Calculated properties

| crystal | space group | system | theory | remark | result |
|---|---|---|---|---|---|
| adsorbate-free Rh (111) facet | - | Cl atom (bonded to 3 Rh of the surface) of reacted HCl (split into Cl (on Rh) and H (on Rh)), surface concentration Γ = 1.01 nm⁻² | RPBE ΔSCF on r²SCAN+rVV10 geometries | other products may be lower | core-level Cl 2p3/2 binding energy (from the Fermi level, calibrated to one measured line) 198.73 eV |
| β-Si$_3$N$_4$ | - | P$_{\mathrm{i}}$ diffusion, path: the lowest for long-range travel along one line, charge +1 | r²SCAN | a rival form or path lies close; not checked against measurements | migration volume (positive if pressure raises the barrier) -0.2 Å³; slope of the migration barrier with tensile biaxial strain in the (001) plane -19 meV/%; slope of the migration barrier with tensile strain under uniaxial stress along [100] (minimum over orientations) -53 meV/%; slope of the migration barrier with tensile strain under uniaxial stress along [100] (maximum over orientations) 32 meV/% |
| IrAl | Pm-3m | Al vacancy | r²SCAN | - | relaxation volume (108-site supercell) -7.4 Å³ |
| clean Mo(110) vs. a-Si$_3$N$_4$, σ(NH$_2$) = 4.3 nm⁻², σ(NH) = 4.3 nm⁻² | - | initial uptake of bis(ethylbenzene)molybdenum after the inhibitor acetylacetone (enol) (100 Pa; a layer with a one-molecule gap in each cell wherever it stays), precursor partial pressure 10 Pa | transition-state theory on optB88-vdW//r²SCAN+rVV10 (no better than guessing on published processes) | r2SCAN+rVV10 missed its lab check on sticking probabilities; first steps on ideal surfaces, not a film's selectivity; one patch of a glass that a learned potential made; the slab has a lower form; this approach missed its lab check on selectivity; uptake on Mo(110) may be too high; uptake on Si3N4 is rough | log10 of the uptake rate on Mo(110) over that on Si3N4 (150 °C) 6.7; log10 of the uptake rate on Mo(110) over that on Si3N4 (250 °C) 5.5; log10 of the uptake rate on Mo(110) over that on Si3N4 (350 °C) 4.8 |
| fluorine-covered rutile SnO$_2$(110) carrying 4.7 terminally bound and 4.7 bridge-bonded F per nm², onto which 0.8 HF per nm² have been adsorbed | - | 1.29 nm² surface cell | RPBE//r²SCAN+rVV10 | sensitive to the slab's thickness | shift of the vacuum level from the unmodified surface (against the potential deep in the slab) 0.01 eV |
| the reaction BCl3* → BCl2* + Cl* on Mo(321) precovered with 23.4 B per nm² | - | 1.11 nm² cell | harmonic transition-state theory on rev-vdW-DF2 | this method missed its lab check on clean surfaces' barriers; the layer has a lower arrangement that the search missed; the saddle has no imaginary mode on a rigid slab; the surface itself rearranges; counts from the reactant's rearranged layer | log10 of the reaction probability per collision from the gas (300 °C) 0.0 |
| vapor-phase dissociation of [InCl$_3$]2 to two InCl$_3$ molecules | - | - | r²SCAN-D4//ωB97X-D3(BJ) | not checked against measurements | bond dissociation energy at 0 K 1.32 eV |
| superlattice built from repeated rutile TiO$_2$/SnO$_2$ (110) bilayers | - | space group P-1, 2 cation layers alternating with 2, stress-free, rutile prototype axes with b ≥ a | PBEsol | the same calculation in r2SCAN+rVV10 missed its lab check; undoped rutile TiO2 comes out much too soft | soft-mode frequency along a 216 cm-1; soft-mode frequency along b 216 cm-1; soft-mode frequency along c 81 cm-1; soft-mode share of the ionic permittivity along a 0.28; soft-mode share of the ionic permittivity along b 0.41; soft-mode share of the ionic permittivity along c 0.35 |